Mg3 O4 Zn1 [Pmmm], O self-interstitial, in the growth regime where the defect forms most readily / r²SCAN with HSE06 band edges / formation energy with Fermi level at valence band top (charge +2) 4.33 eV / formation energy with Fermi level at valence band top (charge +1) 3.77 eV / formation energy with Fermi level at valence band top (charge 0) 3.57 eV / formation energy with Fermi level at valence band top (charge -1) 7.49 eV / formation energy with Fermi level at valence band top (charge -2) 11.44 eV
CoCrSe2 [Pmm2] / r²SCAN+rVV10 / exfoliation energy 20.8 meV/Å² / exfoliation energy 77 meV/atom / layer states at Fermi level 0.28 per eV per atom / layer band overlap 0.39 eV